r²SCAN run on Ta5NbRh2 in #115, Ti-on-Nb substitution, sublattice concentration 1/4 finished: density of states within about 0.4 eV of the Fermi level = 0.600 states/eV per atom